Within LAK, B2Si13Sn15 (Cm, #8) (dopants close together) (remark: doubtful: it includes the strain energy of another functional's geometry) is found to have a pair interaction energy E_int (negative values indicate attraction) of 0.216 eV.
Within r²SCAN+SOC, W9Ga2Si16 (P1, #1) (dopants close together) (remark: doubtful: it includes the strain energy of another functional's geometry) is found to have a pair interaction energy E_int (negative values indicate attraction) of 0.119 eV.
AlSn7Te8 (Fmm2, #42) (dopants close together) was studied in MACE-MPA-0 (machine-learned potential), where its pair interaction energy E_int (negative values indicate attraction) equals -0.084 eV.
Within LAK, AlPb5S2Se2Te2 (Cm, #8) (pair in the far arrangement) (remark: doubtful: it includes the strain energy of another functional's geometry) is found to have a pair interaction energy E_int (negative values indicate attraction) of 0.239 eV.
Within PBEsol, Ge9Si25P2 (Cm, #8) (dopants close together) (remark: doubtful) is found to have a pair interaction energy E_int (negative values indicate attraction) of 0.031 eV.
Within PBE, Ga8SbAs7 (P-4m2) (far pair) is found to have a pair interaction energy E_int (negative values indicate attraction) of 0.013 eV.
Within PBE, In7SnSb6As2 (Cm) (far pair) (remark: doubtful) is found to have a pair interaction energy E_int (negative values indicate attraction) of 0.432 eV.
Within AM05, Ge15P (C2/m, #12) (pair in the far arrangement) (remark: doubtful: it includes the strain energy of another functional's geometry) is found to have a pair interaction energy E_int (negative values indicate attraction) of -0.011 eV.
Within MACE-MPA-0+D3(BJ) (machine-learned potential), In2Sc2Cd2O7N (R3m, #160) (pair in the far arrangement) is found to have a pair interaction energy E_int (negative values indicate attraction) of 0.190 eV.
W4PS5Se2 (Cm, #8) (middle dopant–dopant configuration) was studied in PBE+D3(BJ), where its pair interaction energy E_int (negative values indicate attraction) equals 0.161 eV.
Mg4Zn2O5Cl (P3m1, #156) (pair in the far arrangement) was studied in PBE (remark: doubtful: the cells may differ in a second way, such as a distortion that only some of them made, so their differences needn't come from the stated change), where its pair interaction energy E_int (negative values indicate attraction) equals 0.675 eV.
In3Al5GaN9 (P3) (far pair) was studied in PBE, where its pair interaction energy E_int (negative values indicate attraction) equals 0.016 eV.
Ga7FeSe8 (P3m1, #156) (dopants close together) was studied in MACE-MPA-0+D3(BJ) (machine-learned potential), where its pair interaction energy E_int (negative values indicate attraction) equals 0.113 eV.
Within PET-MAD-S 1.6 (machine-learned potential), Sn2Pt2S2SbSe5 (P3m1, #156) (middle dopant–dopant configuration) (remark: doubtful: it includes the strain energy of another functional's geometry) is found to have a pair interaction energy E_int (negative values indicate attraction) of 0.920 eV.
Na5MgAg2O4 (C2, #5) (pair in the far arrangement) was studied in PBE (remark: doubtful: it includes the strain energy of another functional's geometry), where its pair interaction energy E_int (negative values indicate attraction) equals 0.107 eV.
GaGe8Si3 (P1) (far pair) was studied in GFN1-xTB (tight binding), where its pair interaction energy E_int (negative values indicate attraction) equals -0.398 eV.
Zn16Ga2Se3S6Te9 (Cm) (far pair) was studied in PET-OMat-S+D3(BJ) (machine-learned potential), where its pair interaction energy E_int (negative values indicate attraction) equals -0.506 eV.
Tl6SeI5 (Cm, #8) (dopants close together) was studied in rVV10 (remark: doubtful), where its pair interaction energy E_int (negative values indicate attraction) equals -0.837 eV.
Within PBEsol, Na9Cd2Ag16 (Cmmm, #65) (dopants close together) (remark: doubtful) is found to have a pair interaction energy E_int (negative values indicate attraction) of 0.042 eV.
Within WC, Si7Sb (Amm2) (middle pair) (remark: doubtful: it includes the strain energy of another functional's geometry) is found to have a pair interaction energy E_int (negative values indicate attraction) of 0.200 eV.
GeSn3PO7 (Pmm2, #25) (middle dopant–dopant configuration) was studied in PBEsol (remark: doubtful: it includes the strain energy of another functional's geometry), where its pair interaction energy E_int (negative values indicate attraction) equals -1.473 eV.
Ga8GeAs7 (P-4m2, #115) (pair in the far arrangement) was studied in PBEsol (remark: doubtful), where its pair interaction energy E_int (negative values indicate attraction) equals 0.223 eV.
Within PBE+D3(BJ), Nb2Sn2S5ClSe2 (P3m1, #156) (middle dopant–dopant configuration) (remark: doubtful) is found to have a pair interaction energy E_int (negative values indicate attraction) of 0.554 eV.
Si6CN7 (Pm, #6) (middle dopant–dopant configuration) was studied in LDA (remark: doubtful: it includes the strain energy of another functional's geometry), where its pair interaction energy E_int (negative values indicate attraction) equals -0.151 eV.